Computed values

RPBE run on interstitial C at the Σ3 (112)[1-10] symmetric tilt grain boundary in fluorite CoSi2, 0.96 solute atoms per nm² (remark: not checked against measurements) finished: segregation energy from the same sort of site in bulk CoSi2 (negative if bound) at the most stable site = -1.00 eV